Computed values

When Pd on Mg's site in MgPdPt2O6 (Cmmm) is calculated with r²SCAN with HSE06 band edges, the number of unpaired electrons (q = +1) is 1 and the number of unpaired electrons (q = -1) is 1.